Simulation summary

[r2SCAN+rVV10] tetragonal P42/nmc Hf0.75Zr0.25O2 with Si substituting 3.12% of the cations, fully relaxed Hf23Zr8SiO64 supercell, one special quasi-random structure (remark: the tetragonal cell is distorted, and is tetragonal only on average): average effective coordination number of O = 3.1, average bond length of O = 2.101 Å
[r2SCAN+rVV10] gallium-doped Hf0.25Zr0.75O2, antipolar orthorhombic phase (Pbca), 6.25% of cation sites doped, 1.56% of oxygen sites vacant as compensation, fully relaxed Zr23Hf7Ga2O63 supercell, one special quasi-random structure: average effective coordination number of O = 3.4, average bond length of O = 2.129 Å
[r2SCAN+rVV10] antipolar orthorhombic (Pbca) ZrO2 with Ba on 3.12% of the cation sites and Nb on 6.25% of the cation sites, stress-free, one quasi-random Zr29Nb2BaO64 cell: average effective coordination number of O = 3.3, average bond length of O = 2.140 Å
[r2SCAN+rVV10] Sc-doped polar orthorhombic Hf0.5Zr0.5O2 (Pca2₁) with Sc on 12.5% of cation sites and charge-compensating vacancies on 3.12% of O sites, in-plane lattice fixed to the polar phase's (111) plane at 0% biaxial strain, most stable orientation of this phase, one Hf14Zr14Sc4O62 special quasirandom structure: average effective coordination number of O = 3.4, average bond length of O = 2.134 Å
[r2SCAN+rVV10] (Mg, W)-codoped t-HfO2 (P42/nmc) with dopants on 6.25% and 6.25% of cation sites, respectively, fully relaxed Hf28Mg2W2O64 supercell, one special quasi-random structure (remark: the tetragonal cell is distorted, and is tetragonal only on average): average effective coordination number of O = 3.1, average bond length of O = 2.094 Å
[r2SCAN+rVV10] In-substituted wurtzite Zn0.67Mg0.33O (cation-site fraction 4.17%) with compensating cation vacancies (cation-site fraction 2.08%), fully relaxed Zn29Mg16In2O48 supercell, one special quasi-random structure: average effective coordination number of O = 3.9, average bond length of O = 1.973 Å
[r2SCAN+rVV10] Ti-doped zinc-blende Zn0.67Mg0.33O (4.17% of cation sites) with 4.17% compensating cation vacancies, fully relaxed Zn28Mg16Ti2O48 supercell, one special quasi-random structure: average effective coordination number of O = 3.7, average bond length of O = 1.952 Å
[r2SCAN+rVV10] Hf0.5Zr0.5O2:(Al,F) in the polar Pca2₁ phase, 6.25% cation-site Al and 3.12% anion-site F, fully relaxed Hf15Zr15Al2O62F2 supercell, one special quasi-random structure: average effective coordination number of O = 3.3, average bond length of O = 2.115 Å, average effective coordination number of F = 1.9, average bond length of F = 2.087 Å